3C-SiC (F-43m), Al on Si's site next to a vacancy of C, 3C polytype, charge 0, spin 1/2, about Cs symmetry, nucleus: Si with 4 C at 1.87 to 1.89 Å, 3.02 Å from the atom with the most spin, mean of 2 alike by PBEsol on HSE06 geometries (remark: another electronic state than HSE06's; the isotropic part lacks core polarization) → ²⁹Si isotropic hyperfine coupling constant -1.86 MHz, anisotropic ²⁹Si hyperfine constant b (A∥ = a + 2b) 0.10 MHz
diamond cubic Si (Fd-3m), complex of substitutional sulfur and substitutional platinum, charge 0, spin 1, about C3v symmetry, nucleus: Si with 4 Si at 2.36 Å, 3.8 Å from the atom with the most spin, mean of 6 alike by r²SCAN on HSE06 geometries (remark: the ground state is unsure; sensitive to the k-mesh; rough, as it's sensitive to the k-mesh; the isotropic part lacks core polarization) → ²⁹Si isotropic hyperfine coupling constant -21.4 MHz, anisotropic ²⁹Si hyperfine constant b (A∥ = a + 2b) -1.82 MHz